Relaxed structures from a DFT study of the reaction O-Zr(MeCp)2(OMe)* + H2O → O-Zr(MeCp)2(OH)* + MeOH (co-reactant's ligand exchange; following O-H* + Zr(MeCp)2Me(OMe) → O-Zr(MeCp)2(OMe)* + CH4; the grafted Zr is bonded to one O of the surface) on α-cristobalite SiO2(101) with 4.9 single silanols per nm²

They can include metastable forms, forms that only their symmetry keeps from distorting, and reference structures, such as a clean host or a free molecule. Many lattices were held, and may come from another functional. Learned potentials proposed many of the starting structures, and made any amorphous part.

A slab (13 C, 32 H, 65 O, 32 Si and 1 Zr atoms), relaxed in r2SCAN+rVV10 with the first 40 atoms held:
143
Lattice="12.8567 0 0 -2.0524 12.6918 0 0 0 27.5" pbc="T T F"
H 7.08 2.814 6
H 3.353 5.987 6
H -0.375 9.16 6
H 8.755 12.333 6
H 1.73 0.184 6.474
H 10.859 3.357 6.474
H 7.132 6.53 6.474
H 3.405 9.703 6.474
O 5.86 1.102 7.332
O 2.133 4.275 7.332
O 11.262 7.448 7.332
O 7.535 10.621 7.332
Si 6.589 2.542 7.355
Si 2.862 5.715 7.355
Si -0.866 8.888 7.355
Si 8.264 12.061 7.355
Si 2.254 0.294 7.843
O 9.266 0.518 7.774
Si 11.383 3.467 7.843
O 5.539 3.691 7.774
Si 7.656 6.64 7.843
O 1.812 6.864 7.774
Si 3.929 9.813 7.843
O 10.942 10.037 7.774
O 0 2.816 7.898
O 9.129 5.989 7.898
O 5.402 9.162 7.898
O 1.675 12.335 7.898
Si 5.232 0.017 8.345
O 2.383 1.84 8.29
Si 1.505 3.19 8.345
O 11.512 5.013 8.29
Si 10.634 6.363 8.345
O 7.785 8.186 8.29
Si 6.907 9.536 8.345
O 4.058 11.358 8.29
O 7.806 2.577 8.414
O 4.078 5.75 8.414
O 0.351 8.923 8.414
O 9.48 12.096 8.414
Si 5.373 4.889 8.846
Si 9.106 1.722 8.851
O 10.41 2.676 8.867
O 6.68 5.841 8.869
Si 1.653 8.068 8.851
O 2.957 9.021 8.866
Si 10.778 11.239 8.853
O -0.774 12.192 8.867
O 5.244 0.64 9.841
O 1.524 3.855 9.806
O 10.705 6.971 9.838
O 6.937 10.163 9.833
O 5.137 4.271 10.319
O 8.912 1.173 10.356
O 1.475 7.498 10.355
O 10.554 10.677 10.351
Si 4.638 0.393 11.322
O 0.137 2.156 11.256
Si 0.893 3.588 11.256
O 9.23 5.324 11.259
Si 10.048 6.722 11.283
O 5.53 8.504 11.287
Si 6.307 9.926 11.3
O 1.784 11.678 11.302
O -0.157 4.767 11.606
O 9.043 7.942 11.593
O 3.621 1.603 11.691
O 5.312 11.137 11.656
Si 5.687 4.469 11.824
Si 9.429 1.355 11.878
Si 1.991 7.702 11.876
Si 11.101 10.845 11.868
O 10.908 0.732 12.05
O 7.152 3.799 11.969
O -0.288 10.201 11.993
O 3.454 7.054 12.094
O 5.856 6.037 12.157
O 9.553 2.916 12.319
O 2.085 3.653 12.335
Si 8.656 4.26 12.328
O 2.098 9.252 12.302
O -1.637 12.403 12.293
O 5.824 0.393 12.421
Si 12.449 1.094 12.36
O 11.182 6.699 12.442
Si 5.008 7.4 12.353
O 7.496 9.92 12.403
Si 1.227 10.618 12.399
Si 8.815 9.055 12.745
Si 3.376 2.78 12.78
Si -0.308 5.892 12.761
O 0.946 6.908 12.832
O 10.083 10.051 12.85
Si 5.102 12.242 12.833
O 8.407 0.592 12.856
O 4.678 3.74 12.856
O 8.747 5.031 13.77
O -0.144 1.711 13.85
O 5.202 7.933 13.876
O 1.274 11.28 13.861
H 12.431 2.622 14.009
O -0.438 5.126 14.199
H 8.827 7.392 14.236
H 6.119 8.072 14.151
O 8.498 8.296 14.155
O 3.075 2.215 14.267
O 4.978 11.552 14.262
H 2.213 1.79 14.371
H 8.511 4.532 14.556
H 1.88 10.983 14.584
H 4.96 1.077 14.757
H 0.236 5.346 14.846
H 2.909 8.516 14.994
H 6.953 9.725 15.293
H 7.517 1.591 15.408
H 1.28 8.987 15.54
C 5.403 0.957 15.732
C 2.348 9.026 15.785
O 2.752 10.376 15.906
H 0.838 12.484 15.999
C 6.747 1.239 16.084
C 6.459 9.879 16.24
Zr 4.458 11.419 16.198
H 4.942 8.257 16.304
H 2.504 8.484 16.725
C 5.399 9.117 16.773
C 4.728 0.47 16.872
C 3.282 0.119 16.963
H 7.489 11.701 17.005
C 6.73 10.94 17.133
H 2.706 0.996 17.28
C 6.92 0.903 17.44
H 1.056 12.014 17.69
C 5.681 0.395 17.921
H 7.836 0.993 18.007
C 5.019 9.685 18.023
C 5.854 10.801 18.241
H 2.949 9.52 18.636
H 5.482 0.051 18.928
C 3.948 9.2 18.95
H 3.939 8.108 19.002
H 5.816 11.444 19.111
H 4.111 9.583 19.959

A slab (12 C, 30 H, 65 O, 32 Si and 1 Zr atoms), relaxed in r2SCAN+rVV10 with the first 40 atoms held:
140
Lattice="12.8567 0 0 -2.0524 12.6918 0 0 0 27.5" pbc="T T F"
H 7.08 2.814 6
H 3.353 5.987 6
H -0.375 9.16 6
H 8.755 12.333 6
H 1.73 0.184 6.474
H 10.859 3.357 6.474
H 7.132 6.53 6.474
H 3.405 9.703 6.474
O 5.86 1.102 7.332
O 2.133 4.275 7.332
O 11.262 7.448 7.332
O 7.535 10.621 7.332
Si 6.589 2.542 7.355
Si 2.862 5.715 7.355
Si -0.866 8.888 7.355
Si 8.264 12.061 7.355
Si 2.254 0.294 7.843
O 9.266 0.518 7.774
Si 11.383 3.467 7.843
O 5.539 3.691 7.774
Si 7.656 6.64 7.843
O 1.812 6.864 7.774
Si 3.929 9.813 7.843
O 10.942 10.037 7.774
O 0 2.816 7.898
O 9.129 5.989 7.898
O 5.402 9.162 7.898
O 1.675 12.335 7.898
Si 5.232 0.017 8.345
O 2.383 1.84 8.29
Si 1.505 3.19 8.345
O 11.512 5.013 8.29
Si 10.634 6.363 8.345
O 7.785 8.186 8.29
Si 6.907 9.536 8.345
O 4.058 11.358 8.29
O 7.806 2.577 8.414
O 4.078 5.75 8.414
O 0.351 8.923 8.414
O 9.48 12.096 8.414
Si 10.783 11.241 8.848
Si 9.105 1.72 8.854
O 10.409 2.673 8.865
Si 5.376 4.89 8.857
O 6.68 5.846 8.866
Si 1.646 8.065 8.852
O 2.956 9.013 8.869
O -0.773 12.196 8.867
O 5.291 0.679 9.81
O 1.546 3.832 9.823
O 10.672 7.002 9.824
O 6.884 10.131 9.854
O 1.381 7.505 10.342
O 10.605 10.671 10.35
O 8.921 1.152 10.358
O 5.182 4.304 10.351
Si 4.643 0.364 11.245
O 0.102 2.132 11.204
O 9.229 5.31 11.217
O 1.88 11.597 11.161
Si 0.887 3.55 11.26
Si 10.017 6.724 11.265
Si 6.301 9.901 11.348
O 5.543 8.477 11.418
O 3.556 1.513 11.587
O -0.139 4.741 11.617
O 8.995 7.92 11.623
O 5.296 11.102 11.741
Si 9.408 1.357 11.888
Si 5.661 4.478 11.89
O 3.4 6.977 11.926
Si 1.939 7.642 11.855
Si -1.726 10.871 11.868
O 10.885 0.741 12.121
O 7.15 3.884 12.101
O -0.242 10.281 12.072
O 9.538 2.919 12.288
O 5.757 6.025 12.322
O 2.09 9.196 12.298
Si 1.313 10.609 12.319
O -1.641 12.43 12.281
O 5.786 0.417 12.378
Si 12.432 1.116 12.357
O 2.048 3.537 12.387
Si 8.684 4.289 12.36
O 11.179 6.736 12.389
Si 4.884 7.388 12.435
O 7.537 9.948 12.402
Si 3.357 2.646 12.73
O 4.638 3.627 12.82
Si -0.362 5.869 12.759
O 0.913 6.86 12.84
Si 8.846 9.068 12.752
O 10.124 10.052 12.826
O 8.374 0.583 12.858
Si 5.043 12.264 12.852
O -0.198 1.827 13.813
O 8.872 5.008 13.816
O 1.536 11.376 13.751
O 4.771 7.909 13.941
H 0.718 1.807 14.131
O 3.011 1.9 14.143
H 2.46 11.4 14.05
H 3.263 0.967 14.185
H 9.778 5.009 14.16
O -0.715 5.148 14.177
H 8.573 7.419 14.241
O 8.67 8.381 14.223
H 8.291 11.794 14.174
H -0.409 4.239 14.29
O 4.722 11.674 14.302
H 5.449 8.429 14.452
H 2.707 9.389 15.032
H 8.553 1.066 15.226
H 7.262 9.237 15.217
C 8.661 11.751 15.201
H 9.486 12.467 15.273
O 6.331 9.37 15.449
H 9.076 10.757 15.383
C 3.057 9.684 16.011
C 8.682 0.418 16.081
Zr 5.283 10.938 16.125
C 7.593 12.083 16.188
H 2.186 11.723 16.321
H 4.29 7.936 16.583
C 2.801 10.909 16.681
C 3.887 8.906 16.839
C 7.884 0.419 17.251
C 7.391 11.45 17.446
H 7.061 1.089 17.461
H 7.964 10.612 17.822
C 3.475 10.87 17.922
C 4.162 9.63 18.025
C 6.323 12.092 18.107
H 3.467 11.649 18.673
H 5.906 8.695 18.886
H 5.944 11.846 19.087
C 4.947 9.123 19.194
H 4.394 8.331 19.71
H 5.142 9.91 19.923

A slab (12 C, 30 H, 65 O, 32 Si and 1 Zr atoms), relaxed in r2SCAN+rVV10 with the first 40 atoms held:
140
Lattice="12.8567 0 0 -2.0524 12.6918 0 0 0 27.5" pbc="T T F"
H 7.08 2.814 6
H 3.353 5.987 6
H -0.375 9.16 6
H 8.755 12.333 6
H 1.73 0.184 6.474
H 10.859 3.357 6.474
H 7.132 6.53 6.474
H 3.405 9.703 6.474
O 5.86 1.102 7.332
O 2.133 4.275 7.332
O 11.262 7.448 7.332
O 7.535 10.621 7.332
Si 6.589 2.542 7.355
Si 2.862 5.715 7.355
Si -0.866 8.888 7.355
Si 8.264 12.061 7.355
Si 2.254 0.294 7.843
O 9.266 0.518 7.774
Si 11.383 3.467 7.843
O 5.539 3.691 7.774
Si 7.656 6.64 7.843
O 1.812 6.864 7.774
Si 3.929 9.813 7.843
O 10.942 10.037 7.774
O 0 2.816 7.898
O 9.129 5.989 7.898
O 5.402 9.162 7.898
O 1.675 12.335 7.898
Si 5.232 0.017 8.345
O 2.383 1.84 8.29
Si 1.505 3.19 8.345
O 11.512 5.013 8.29
Si 10.634 6.363 8.345
O 7.785 8.186 8.29
Si 6.907 9.536 8.345
O 4.058 11.358 8.29
O 7.806 2.577 8.414
O 4.078 5.75 8.414
O 0.351 8.923 8.414
O 9.48 12.096 8.414
Si 9.111 1.722 8.846
Si 10.77 11.239 8.844
O 10.41 2.681 8.864
Si 5.377 4.888 8.854
O 6.679 5.846 8.867
Si 1.652 8.066 8.861
O 2.955 9.021 8.867
O -0.771 12.181 8.872
O 5.267 0.639 9.831
O 1.549 3.825 9.826
O 10.686 7.007 9.821
O 6.888 10.168 9.836
O 8.966 1.139 10.342
O 5.19 4.276 10.34
O 10.455 10.682 10.326
O 1.476 7.522 10.378
O 0.223 2.05 11.23
O 9.252 5.279 11.176
Si 4.666 0.352 11.299
Si 0.935 3.508 11.278
Si 10.028 6.699 11.254
O 5.548 8.471 11.311
Si 6.299 9.909 11.319
O 1.863 11.602 11.27
O -0.133 4.663 11.649
O 8.99 7.876 11.62
O 3.599 1.514 11.656
O -0.315 10.132 11.767
Si 11.066 10.777 11.813
O 5.286 11.079 11.764
Si 9.485 1.338 11.861
Si 5.702 4.455 11.867
Si 1.949 7.668 11.924
O 10.961 0.72 12.099
O 7.191 3.859 12.076
O 3.435 7.086 12.144
O 5.795 6.016 12.248
O 9.601 2.902 12.261
Si 8.731 4.26 12.33
Si 1.148 10.574 12.296
O -1.6 12.315 12.309
O 5.844 0.413 12.394
Si 12.514 1.04 12.371
O 2.103 3.544 12.392
O 11.19 6.691 12.379
Si 4.993 7.41 12.409
O 2.002 9.215 12.413
O 7.526 9.929 12.378
O 8.45 0.569 12.812
Si 3.401 2.656 12.794
O 4.701 3.63 12.841
Si -0.357 5.822 12.76
O 0.921 6.809 12.836
Si 8.795 9.014 12.755
O 10.111 9.962 12.833
Si 5.111 12.27 12.863
H 0.411 12.047 13.747
O -0.114 1.725 13.835
O 8.92 4.988 13.78
O 1.009 11.288 13.764
O 5.206 7.991 13.909
H 0.807 1.768 14.142
O 3.019 1.986 14.213
H 9.806 4.913 14.165
O -0.719 5.135 14.194
H 6.127 8.124 14.177
O 8.439 8.305 14.179
H 6.941 2.411 14.349
H 8.716 7.385 14.28
H -0.357 4.257 14.358
O 4.928 11.76 14.359
H 3.666 1.427 14.742
H 3.04 9.344 14.781
H 9.119 1.075 15.201
H 1.99 12.212 15.265
C 7.158 2.126 15.371
H 4.808 3.516 15.481
O 4.511 0.306 15.589
C 8.31 1.43 15.823
C 2.636 9.353 15.795
H 1.623 9.758 15.764
H 5.545 9.548 16.036
H 2.568 8.309 16.121
Zr 4.359 12.501 16.153
C 6.329 2.397 16.487
C 5.069 3.193 16.489
C 3.515 10.125 16.719
C 4.93 10.082 16.747
H 4.225 2.625 16.889
H 5.193 4.088 17.107
C 8.182 1.241 17.214
C 6.949 1.818 17.62
C 5.392 10.896 17.802
C 3.107 10.979 17.775
H 8.898 0.752 17.859
H 2.082 11.239 18.009
H 6.425 11.053 18.077
C 4.256 11.457 18.444
H 6.565 1.858 18.631
H 4.268 12.122 19.296

A slab (12 C, 30 H, 65 O, 32 Si and 1 Zr atoms), relaxed in r2SCAN+rVV10 with the first 40 atoms held:
140
Lattice="12.8567 0 0 -2.0524 12.6918 0 0 0 27.5" pbc="T T F"
H 7.08 2.814 6
H 3.353 5.987 6
H -0.375 9.16 6
H 8.755 12.333 6
H 1.73 0.184 6.474
H 10.859 3.357 6.474
H 7.132 6.53 6.474
H 3.405 9.703 6.474
O 5.86 1.102 7.332
O 2.133 4.275 7.332
O 11.262 7.448 7.332
O 7.535 10.621 7.332
Si 6.589 2.542 7.355
Si 2.862 5.715 7.355
Si -0.866 8.888 7.355
Si 8.264 12.061 7.355
Si 2.254 0.294 7.843
O 9.266 0.518 7.774
Si 11.383 3.467 7.843
O 5.539 3.691 7.774
Si 7.656 6.64 7.843
O 1.812 6.864 7.774
Si 3.929 9.813 7.843
O 10.942 10.037 7.774
O 0 2.816 7.898
O 9.129 5.989 7.898
O 5.402 9.162 7.898
O 1.675 12.335 7.898
Si 5.232 0.017 8.345
O 2.383 1.84 8.29
Si 1.505 3.19 8.345
O 11.512 5.013 8.29
Si 10.634 6.363 8.345
O 7.785 8.186 8.29
Si 6.907 9.536 8.345
O 4.058 11.358 8.29
O 7.806 2.577 8.414
O 4.078 5.75 8.414
O 0.351 8.923 8.414
O 9.48 12.096 8.414
Si 9.111 1.722 8.847
O 10.409 2.681 8.865
Si 5.378 4.89 8.853
O 6.679 5.848 8.866
Si 1.65 8.064 8.856
O 2.953 9.021 8.867
Si 10.775 11.237 8.85
O -0.773 12.188 8.869
O 5.236 0.64 9.834
O 1.543 3.841 9.818
O 10.676 7.014 9.819
O 6.895 10.174 9.833
O 8.958 1.147 10.347
O 5.201 4.288 10.344
O 10.526 10.659 10.337
O 1.461 7.484 10.353
O 0.163 2.124 11.234
O 9.205 5.344 11.201
Si 4.621 0.417 11.307
Si 0.897 3.569 11.264
Si 10.002 6.754 11.254
O 5.477 8.537 11.308
Si 6.267 9.952 11.304
O 1.807 11.681 11.356
O -0.161 4.743 11.604
O 8.984 7.955 11.597
O 3.594 1.618 11.651
O 5.274 11.163 11.692
Si 11.077 10.823 11.85
Si 9.464 1.379 11.867
Si 5.695 4.514 11.87
Si 1.943 7.672 11.89
O -0.314 10.163 11.952
O 10.931 0.763 12.134
O 7.169 3.898 12.125
O 3.415 7.051 12.118
O 9.58 2.949 12.237
O 5.815 6.085 12.208
Si 8.713 4.305 12.348
O 2.052 9.228 12.302
O -1.625 12.38 12.253
O 5.811 0.485 12.397
Si 12.491 1.089 12.371
O 2.059 3.624 12.385
O 11.157 6.746 12.388
Si 4.955 7.443 12.39
O 7.468 9.962 12.392
Si 1.184 10.591 12.385
Si -0.381 5.877 12.742
Si 8.767 9.075 12.749
O 8.414 0.626 12.825
Si 3.371 2.761 12.783
O 4.663 3.741 12.85
O 0.895 6.866 12.831
O 10.057 10.049 12.845
Si 5.08 12.321 12.815
O -0.115 1.763 13.838
O 8.93 5.003 13.81
O 5.137 8.015 13.899
O 1.137 11.16 13.895
H 0.809 1.759 14.137
H 9.838 4.964 14.148
O 3.001 2.123 14.222
O -0.734 5.159 14.164
H 6.051 8.178 14.17
O 8.423 8.342 14.166
H 1.777 11.809 14.239
H -0.361 4.28 14.309
H 8.71 7.425 14.258
O 4.852 11.74 14.286
H 7.021 2.346 14.504
H 3.615 1.506 14.693
H 9.112 0.824 15.248
H 3.2 9.42 15.402
C 7.211 1.963 15.5
O 4.41 0.283 15.588
H 4.851 3.333 15.677
C 8.32 1.172 15.896
Zr 4.26 12.342 16.102
H 1.603 12.602 16.057
H 5.746 9.587 16.193
H 0.839 10.587 16.245
C 3.546 9.902 16.307
C 6.394 2.193 16.633
C 5.183 3.062 16.68
C 4.895 9.991 16.723
H 4.348 2.578 17.193
H 5.411 3.989 17.216
C 8.174 0.878 17.266
C 1.249 10.649 17.256
C 2.74 10.58 17.254
C 6.969 1.488 17.718
H 0.883 11.558 17.746
H 0.835 9.807 17.822
H 8.868 0.311 17.869
C 4.936 10.746 17.916
C 3.605 11.125 18.236
H 5.818 10.975 18.495
H 6.585 1.466 18.729
H 3.296 11.702 19.099

A slab (12 C, 30 H, 65 O, 32 Si and 1 Zr atoms), relaxed in r2SCAN+rVV10 with the first 40 atoms held:
140
Lattice="12.8567 0 0 -2.0524 12.6918 0 0 0 27.5" pbc="T T F"
H 7.08 2.814 6
H 3.353 5.987 6
H -0.375 9.16 6
H 8.755 12.333 6
H 1.73 0.184 6.474
H 10.859 3.357 6.474
H 7.132 6.53 6.474
H 3.405 9.703 6.474
O 5.86 1.102 7.332
O 2.133 4.275 7.332
O 11.262 7.448 7.332
O 7.535 10.621 7.332
Si 6.589 2.542 7.355
Si 2.862 5.715 7.355
Si -0.866 8.888 7.355
Si 8.264 12.061 7.355
Si 2.254 0.294 7.843
O 9.266 0.518 7.774
Si 11.383 3.467 7.843
O 5.539 3.691 7.774
Si 7.656 6.64 7.843
O 1.812 6.864 7.774
Si 3.929 9.813 7.843
O 10.942 10.037 7.774
O 0 2.816 7.898
O 9.129 5.989 7.898
O 5.402 9.162 7.898
O 1.675 12.335 7.898
Si 5.232 0.017 8.345
O 2.383 1.84 8.29
Si 1.505 3.19 8.345
O 11.512 5.013 8.29
Si 10.634 6.363 8.345
O 7.785 8.186 8.29
Si 6.907 9.536 8.345
O 4.058 11.358 8.29
O 7.806 2.577 8.414
O 4.078 5.75 8.414
O 0.351 8.923 8.414
O 9.48 12.096 8.414
Si 9.111 1.722 8.847
Si 10.775 11.237 8.85
O 10.409 2.681 8.865
Si 5.378 4.89 8.853
O 6.679 5.849 8.866
Si 1.65 8.065 8.855
O 2.953 9.021 8.867
O -0.773 12.188 8.869
O 5.238 0.641 9.833
O 1.543 3.84 9.819
O 10.673 7.014 9.819
O 6.895 10.174 9.832
O 8.958 1.146 10.346
O 5.202 4.288 10.344
O 10.524 10.658 10.336
O 1.459 7.483 10.351
O 0.162 2.125 11.236
O 9.2 5.348 11.204
Si 4.621 0.419 11.306
Si 0.897 3.569 11.266
Si 9.999 6.756 11.255
O 5.473 8.542 11.31
Si 6.265 9.956 11.304
O 1.805 11.684 11.353
O 3.595 1.621 11.648
O -0.159 4.744 11.606
O 8.983 7.958 11.601
O 5.274 11.169 11.689
Si 11.077 10.823 11.848
Si 9.464 1.382 11.865
Si 5.695 4.516 11.87
Si 1.941 7.673 11.888
O -0.315 10.162 11.948
O 10.93 0.763 12.135
O 7.167 3.9 12.129
O 3.413 7.051 12.116
O 9.581 2.952 12.232
O 5.815 6.088 12.204
Si 8.711 4.306 12.349
O 2.053 9.23 12.295
O -1.624 12.381 12.251
O 5.808 0.485 12.399
Si 12.49 1.088 12.372
O 2.058 3.624 12.389
O 11.155 6.746 12.388
Si 4.953 7.445 12.389
O 7.466 9.967 12.391
Si 1.183 10.592 12.381
Si -0.381 5.88 12.742
O 8.412 0.634 12.823
Si 3.373 2.761 12.784
O 0.893 6.87 12.831
Si 8.765 9.08 12.75
O 10.057 10.052 12.845
Si 5.081 12.326 12.814
O 4.662 3.744 12.851
O -0.116 1.758 13.84
O 8.931 4.997 13.814
O 5.131 8.013 13.9
O 1.135 11.158 13.891
H 0.808 1.754 14.138
H 9.839 4.957 14.15
O 3.007 2.119 14.223
O -0.735 5.164 14.166
H 6.043 8.178 14.173
O 8.418 8.353 14.17
H 1.777 11.802 14.241
H -0.352 4.292 14.32
H 8.715 7.44 14.271
O 4.858 11.743 14.285
H 6.931 2.382 14.544
H 3.616 1.491 14.686
H 9.073 0.891 15.192
H 3.257 9.391 15.395
C 7.158 1.982 15.526
O 4.409 0.261 15.583
H 4.721 3.225 15.813
C 8.295 1.208 15.871
Zr 4.265 12.335 16.102
H 1.603 12.583 16.058
H 5.794 9.611 16.201
H 0.868 10.548 16.221
C 3.587 9.881 16.301
C 6.369 2.168 16.688
C 4.931 9.996 16.727
C 5.141 3.006 16.795
C 8.194 0.876 17.235
C 2.763 10.546 17.242
C 1.272 10.586 17.236
H 5.382 3.96 17.274
H 4.366 2.522 17.395
C 6.993 1.452 17.738
H 8.915 0.303 17.801
H 0.872 9.719 17.771
H 0.885 11.473 17.751
C 4.95 10.752 17.919
C 3.611 11.11 18.228
H 5.823 10.999 18.505
H 6.638 1.397 18.759
H 3.284 11.679 19.088

A slab (12 C, 30 H, 65 O, 32 Si and 1 Zr atoms), relaxed in r2SCAN+rVV10 with the first 40 atoms held:
140
Lattice="12.8567 0 0 -2.0524 12.6918 0 0 0 27.5" pbc="T T F"
H 7.08 2.814 6
H 3.353 5.987 6
H -0.375 9.16 6
H 8.755 12.333 6
H 1.73 0.184 6.474
H 10.859 3.357 6.474
H 7.132 6.53 6.474
H 3.405 9.703 6.474
O 5.86 1.102 7.332
O 2.133 4.275 7.332
O 11.262 7.448 7.332
O 7.535 10.621 7.332
Si 6.589 2.542 7.355
Si 2.862 5.715 7.355
Si -0.866 8.888 7.355
Si 8.264 12.061 7.355
Si 2.254 0.294 7.843
O 9.266 0.518 7.774
Si 11.383 3.467 7.843
O 5.539 3.691 7.774
Si 7.656 6.64 7.843
O 1.812 6.864 7.774
Si 3.929 9.813 7.843
O 10.942 10.037 7.774
O 0 2.816 7.898
O 9.129 5.989 7.898
O 5.402 9.162 7.898
O 1.675 12.335 7.898
Si 5.232 0.017 8.345
O 2.383 1.84 8.29
Si 1.505 3.19 8.345
O 11.512 5.013 8.29
Si 10.634 6.363 8.345
O 7.785 8.186 8.29
Si 6.907 9.536 8.345
O 4.058 11.358 8.29
O 7.806 2.577 8.414
O 4.078 5.75 8.414
O 0.351 8.923 8.414
O 9.48 12.096 8.414
Si 9.109 1.723 8.842
Si 5.374 4.89 8.848
O 10.41 2.68 8.867
O 6.682 5.841 8.869
Si 1.653 8.066 8.855
O 2.955 9.022 8.866
Si 10.776 11.238 8.854
O -0.774 12.19 8.868
O 5.247 0.622 9.842
O 1.55 3.857 9.809
O 10.681 6.968 9.843
O 6.914 10.177 9.829
O 8.93 1.155 10.338
O 5.153 4.289 10.333
O 10.537 10.675 10.348
O 1.481 7.487 10.354
O 0.208 2.116 11.23
Si 4.678 0.385 11.334
Si 0.933 3.562 11.259
O 9.259 5.323 11.323
Si 10.068 6.724 11.312
O 5.594 8.48 11.312
Si 6.324 9.926 11.31
O 1.862 11.66 11.411
O -0.139 4.712 11.63
O 3.642 1.587 11.674
O 9.06 7.931 11.661
O 5.293 11.096 11.715
Si 9.488 1.333 11.842
Si 5.725 4.469 11.834
Si 2.016 7.675 11.874
O -0.263 10.154 11.899
Si -1.726 10.819 11.851
O 10.969 0.719 12.003
O 7.185 3.786 11.962
O 3.489 7.038 12.058
O 5.88 6.026 12.216
Si 12.508 1.066 12.337
O 9.594 2.888 12.295
O 2.11 9.218 12.315
O -1.582 12.375 12.284
O 5.888 0.461 12.401
O 2.119 3.622 12.352
Si 8.69 4.226 12.358
O 11.243 6.71 12.428
Si 5.03 7.397 12.379
O 7.541 9.968 12.376
Si 1.216 10.569 12.429
O 8.488 0.546 12.815
Si 3.422 2.759 12.764
Si -0.276 5.861 12.761
O 0.991 6.855 12.83
Si 8.829 9.084 12.775
Si 5.133 12.266 12.835
O 4.726 3.707 12.862
O 10.128 10.044 12.862
O -0.092 1.698 13.824
O 8.762 4.914 13.838
O 5.164 7.959 13.895
O 1.07 11.082 13.934
H -0.391 2.604 13.985
O -0.418 5.053 14.173
H 6.054 8.192 14.189
O 8.458 8.392 14.207
O 3.149 2.142 14.253
H 8.792 7.498 14.346
O 4.963 11.702 14.314
H 2.24 1.833 14.384
H 1.659 11.663 14.483
H 6.53 2.438 14.611
H 8.532 4.352 14.586
H 8.872 1.169 15.018
H -0.147 5.508 14.973
H 4.159 0.857 15.177
O 4.457 0.007 15.542
H 3.583 9.268 15.484
C 6.901 2.062 15.559
C 8.138 1.4 15.775
H 4.362 3.005 16.13
Zr 4.292 12.309 16.112
H 1.094 10.014 16.203
H 6.059 9.735 16.39
C 3.827 9.815 16.386
C 6.201 2.117 16.795
C 5.142 10.06 16.863
C 8.192 1.009 17.127
C 4.902 2.805 17.055
C 1.421 10.378 17.178
C 2.908 10.434 17.262
H 0.975 11.364 17.327
H 9.009 0.483 17.599
H 5.078 3.764 17.553
H 4.254 2.211 17.706
C 6.993 1.446 17.755
H 1.027 9.708 17.949
C 5.04 10.849 18.028
C 3.663 11.104 18.259
H 5.862 11.201 18.636
H 6.736 1.315 18.798
H 3.249 11.679 19.078
